We ran r²SCAN on cubic Si (Fd-3m, No. 227) (tensile axis [100], superimposed isotropic tension held at 2 GPa, remaining stresses relaxed, with the hydrostatically expanded crystal as the stress and strain reference) and found that its lateral strain normal to both the tensile axis and [010] at 30% elongation is -3.9 % and its lateral strain normal to both the tensile axis and [010] at 32.5% elongation is -5.1 %.